DFT results

[PBE+D3(BJ)] cadmium tin oxide (CdSn5O6) [No. 6]: DOS near E_F (about ±0.4 eV) = 0.101 states/eV per atom
[SevenNet-0 (machine-learned potential)] Sn2GeSi [No. 115], neutral antisite Si on the Ge sublattice, referenced to the elemental phases, 32 atoms per supercell, biaxial ε_∥ = +0.5% in (001): E_f = 0.26 eV
[HSE06] CdHg2SeTe2 [No. 156], (11-20)-oriented surface, film 9.2 angstroms in thickness: EA = 4.08 eV
[PBE] wolframite-type MgWO4, (010)-oriented surface, film 17.3 angstroms in thickness: E_vac − E_VBM = 6.95 eV
[PBEsol] CoAgCu2 [P3m1]: volume = 12.6 Å^3/atom
[HSE06@PBE] MoW3Se8, sheet: computed VBM–CBM gap = 2.07 eV
[WC] NbGa3 [I4/mmm], (100) surface, 5.7 Å film (remark: doubtful: it includes the strain energy of another functional's geometry): surface energy per unit area = 1.79 J m⁻²
[PBEsol] hafnium zirconium tantalum selenide (HfZrTaSe6), neutral Se-site vacancy (next to 2 Ta and 1 Zr) in a sheet, supercell size: 27 atoms, reference: pure elements: E_f = 2.37 eV
[PBEsol] rutile-type ZrO2, (001)-oriented surface, film 8.1 angstroms in thickness: EA = 2.15 eV [experiment: ZrO2 (phase not stated): electron affinity 2.07 eV]
[SevenNet-0 (machine-learned potential)] CoNi3Ge2Si2 [No. 6]: formation energy per atom = -0.40 eV per atom
[MS2] Cd3Hg3S3Te2Se [P31m] (remark: doubtful: it includes the strain energy of another functional's geometry): formation energy per atom = -0.28 eV per atom
[PBE] Tl3AsSe3 [No. 160], neutral antisite As on the Se sublattice, supercell size: 28 atoms, reference: pure elements: E_f = 1.59 eV